Calculated properties

TM gives the Li(Pt) defect (next to 3 Pt and 3 Te) in Pt2Te3 in C2/m, #12 (1 in 12) (remark: doubtful: it includes the strain energy of another functional's geometry) a substitution energy of 0.6 eV.
DFT-HSE06 predicts that the (100) surface of Hg2Cd3SeTe4 in Imm2, #44 (9.1 Å film) has a mean distance to the nearest neighbour of 2.738 Å, a distance between the film's outermost nuclei of 7.579 Å and a shortest distance between two atoms of 2.613 Å.